ordered In₀.₂₅Al₀.₇₅Se in P6₃mc, hexagonal / HSE06+D3(BJ) / lowest optical phonon frequency at Γ (imaginary shown as negative): 14.75 cm⁻¹